{"compound": "non-crystalline InGaZnO4", "system": "O atom (bonded to 1 In and 3 Zn; 3.32 Å from the defect) at interstitial H (charge -1; as a hydroxyl; nearest metals Zn at 2.3 Å, Zn at 2.5 Å, Ga at 2.6 Å, Zn at 2.6 Å and Ga at 2.7 Å)", "method": "r2SCAN", "remark": "such values missed their lab check; a learned potential made the glass; metals trap two of the electrons, and in HSE06 such forms are almost never as stable as charge +1; the sign means little, as η is near 1", "quadrupole coupling C_Q of ¹⁷O [MHz]": -2.28, "field-gradient asymmetry η": 0.96}